Calculated properties

PBEsol gives a neutral vacancy on the O sublattice (next to 3 Al and 1 Cu) in MgCuAl4O8 [F-43m, no. 216] (28-atom supercell, referenced to the pure elements) a formation energy of 3.9 eV.
LDA gives ordered WS0.75Te1.25 [Pm, no. 6] (remark: doubtful: it includes the strain energy of another functional's geometry) a formation energy from the elements of -0.3 eV atom⁻¹.
LDA gives SnGe3AsS2Cl [Pm] a formation energy from the elements of -0.3 eV atom⁻¹.
PBE predicts that YScInN3 [I4mm, no. 107] (remark: doubtful) has a static dielectric constant of 108.
PBEsol gives GeSi2C2 [R3m, no. 160] a density of states within about 0.4 eV of the Fermi energy of 0.134 states/eV per atom.
LAK predicts that Ta2Si3C5 [P3m1, no. 156] has a density of states within about 0.4 eV of the Fermi energy of 0.179 states/eV per atom.
PBEsol predicts that MnCoAlSi [F-43m, no. 216] has an avg. Fermi velocity v_F of 3.161 10⁵ m/s.
LDA gives ordered FeSe0.5Te0.5 [P4mm, no. 99] a density of states within about 0.2 eV of the Fermi energy of 0.940 states/eV per atom, an avg. Fermi velocity v_F of 2.364 10⁵ m/s, a spin polarisation in the vicinity of the Fermi level of -14.08 % and a largest local spin magnetic moment μ_spin of 1.707 μB.